Simulation summary

When a two-dimensional crystal of 1T-HfS2 (2 layers) is calculated with HSE06@PBE, the calculated min. direct gap is 3.055 eV.
We ran DFT-PBE on Au7Ag [Fm-3m, No. 225] and found that its density of states within about 0.4 eV of the Fermi energy is 0.294 states/eV per atom.